Simulation summary

Formula  Case  Functional  Transition-state interatomic distance of the H–O bond made in the reaction [Å]  TS bond length of the Hf–O bond that is cleaved [Å]  Lower bound on the magnitude of the imaginary frequency at the transition state [1/cm]
α-cristobalite SiO2(101) with 4.9 single silanols per nm²  reaction O-Hf(OMe)3* + H → O-Hf(OMe)2* + MeOH (ligand's removal by a hydrogen atom; following O-H* + Hf(OMe)4 → O-Hf(OMe)3* + MeOH; the grafted Hf is bonded to one O and one OH of the surface), 1.63 nm² cell  r²SCAN+rVV10  1.24  2.12  918